Calculated properties

Formula & Case & Theory & Remark & Result \\
\hline
gas-phase reaction YCp2(SMe) → YCp2 + SMe & - & r²SCAN-D4//PBE0-D3(BJ) & not checked against measurements & bond-breaking enthalpy at 298 K 372.8 kJ mol⁻¹ \\
the gas-phase reaction Sc(mmp)3 → Sc(mmp)2 + mmp & mmp: 1-methoxy-2-methyl-2-propoxo & PBE0-D3(BJ) & not checked against measurements & bond-breaking enthalpy at 298 K 516.8 kJ mol⁻¹; reaction entropy change at 298 K, 1 bar 230 J/(mol K) \\
gas-phase reaction VEt4 → VEt3 + Et & - & CCSD(T)//PBE0-D3(BJ) & - & bond-breaking enthalpy at 298 K 203.1 kJ mol⁻¹ \\
gas-phase reaction BMe2(NSi2H6) → BMe2 + NSi2H6 & NSi2H6: disilylamido & CCSD(T)//PBE0-D3(BJ) & not checked against measurements & bond-breaking enthalpy at 298 K 567.8 kJ mol⁻¹ \\
the gas-phase reaction InF2(OH) → InF(OH) + F & - & ωB97M-V//PBE0-D3(BJ) & not checked against measurements & bond-breaking enthalpy at 298 K 436.0 kJ mol⁻¹; G(products) − G(reactants) at 298 K and 1 bar 397 kJ mol⁻¹; G(products) − G(reactants) at 500 K and 1 bar 369 kJ mol⁻¹; G(products) − G(reactants) at 700 K and 1 bar 342 kJ mol⁻¹ \\
gas-phase reaction PdCl2(PMe3)2 → PdCl(PMe3)2 + Cl & - & ωB97M-V//PBE0-D3(BJ) & not checked against measurements & bond-breaking enthalpy at 298 K 364.0 kJ mol⁻¹; G(products) − G(reactants) at 298 K and 1 bar 318 kJ mol⁻¹; G(products) − G(reactants) at 500 K and 1 bar 287 kJ mol⁻¹; G(products) − G(reactants) at 700 K and 1 bar 257 kJ mol⁻¹ \\
gas-phase reaction Co(mmp)3 → Co(mmp)2 + mmp & mmp: 1-methoxy-2-methyl-2-propoxo & ωB97M(2)//PBE0-D3(BJ) & not checked against measurements; a ground state's spin is unsure & bond-breaking enthalpy at 298 K 197.6 kJ mol⁻¹ \\
gas-phase reaction LaCp3(OH2) → LaCp3 + H2O & - & PBE0-D3(BJ) & not checked against measurements & bond-breaking enthalpy at 298 K 51.3 kJ mol⁻¹; reaction entropy change at 298 K, 1 bar 115 J/(mol K) \\
the gas-phase reaction GeMe3(OH) → GeMe2(OH) + Me & - & r²SCAN-D4//PBE0-D3(BJ) & - & bond-breaking enthalpy at 298 K 306.9 kJ mol⁻¹ \\
gas-phase reaction HfCl3(hmds) → HfCl3 + hmds & hmds: bis(trimethylsilyl)amido & PBE0-D3(BJ) & not checked against measurements & bond-breaking enthalpy at 298 K 468.0 kJ mol⁻¹; reaction entropy change at 298 K, 1 bar 214 J/(mol K) \\
gas-phase reaction ZrCp2Me2 → ZrCp2Me + Me & - & ωB97M(2)//PBE0-D3(BJ) & not checked against measurements & bond-breaking enthalpy at 298 K 264.2 kJ mol⁻¹ \\
gas-phase reaction Cu(acac) → Cu + acac & acac: acetylacetonato & ωB97M(2)//PBE0-D3(BJ) & not checked against measurements & bond-breaking enthalpy at 298 K 350.6 kJ mol⁻¹ \\